Calculated properties

MnFe3Ni (11-20) (R3m, #160) (6.1 Å thick) was studied in r2SCAN (remark: doubtful: it includes the strain energy of another functional's geometry), where its surface energy per unit area equals 1.5 J m⁻². Within r2SCAN, CsCuSe (100) (Cmcm, #63) (8.2 Å thick) is found to have a surface energy per unit area of 0.3 J m⁻². Within PET-MAD-S 1.6 (machine-learned potential), RuGeSi (001) (P4/nmm, #129) (10.7 Å thick) is found to have a surface energy per unit area of 1.0 J m⁻². Within PBEsol, Sc5ZrSb6 (010) (C2/m, #12) (6.1 Å thick) is found to have a surface energy per unit area of 1.2 J m⁻². In2AlBSb4 (010) (Cm, #8) (4.3 Å thick) was studied in r2SCAN, where its surface energy per unit area equals 0.3 J m⁻². Within HSE03, Ni2Al5 (001) (C2/c, #15) (6.6 Å thick) (remark: doubtful: it includes the strain energy of another functional's geometry) is found to have a surface energy per unit area of 1.6 J m⁻². Within PBEsol, a (100) slab of molybdenum diarsenide (MoAs2) (Cmc21, #36) (9.7 Å thick) is found to have a surface energy per unit area of 2.0 J m⁻². Within HISS, the (110) surface of CdSn3Te4 (P4/mmm) (6.2 Å film) (remark: doubtful: it includes the strain energy of another functional's geometry) is found to have a surface energy per unit area of 0.1 J m⁻². Within r2SCAN, the (010) surface of Ca3Sc2HfAs6 (C2/m) (17.7 Å film) is found to have a surface energy per unit area of 0.8 J m⁻². Within HISS, Pb3SnSe4 (110) (P4/mmm, #123) (15.1 Å thick) (remark: doubtful: it includes the strain energy of another functional's geometry) is found to have a surface energy per unit area of 0.2 J m⁻². Within MACE-MPA-0 (machine-learned potential), YPtAg (010) (Cmcm, #63) (4.8 Å thick) is found to have a surface energy per unit area of 1.3 J m⁻². Within LDA, TiAuZn2 (110) (F-43m, #216) (4.4 Å thick) (remark: doubtful: it includes the strain energy of another functional's geometry) is found to have a surface energy per unit area of 1.5 J m⁻². SrPt2SnAs (010) (P21/m, #11) (8.9 Å thick) was studied in r2SCAN, where its surface energy per unit area equals 0.7 J m⁻². Within PET-OMat-S (machine-learned potential), Y6AuAg5 (001) (P2/m, #10) (15.2 Å thick) is found to have a surface energy per unit area of 0.9 J m⁻². Within MACE-MPA-0 (machine-learned potential), Be2ZnTe3 (010) (Cc, #9) (6.1 Å thick) is found to have a surface energy per unit area of 0.3 J m⁻². Within MACE-MPA-0 (machine-learned potential), HfTiSe4 (110) (Imma, #74) (5.2 Å thick) is found to have a surface energy per unit area of 0.3 J m⁻².